{"formula": "intermetallic Nb₉Mo₇", "sg": "Pm-3m", "case": "W_{Nb} center (next to 8 Nb), 1 in 18", "xc": "PET-MAD-S 1.6 (machine-learned potential)", "ΔE_sub [eV]": 0.00}
{"formula": "Mg₃Pb₁₂S₁₀Se₃Te₂", "sg": "Cm", "case": "middle pair", "xc": "r2SCAN+SOC", "calculated largest energy gap near the Fermi level [eV]": 0.501, "calculated gap between the highest occupied and lowest unoccupied levels [eV]": 0.501}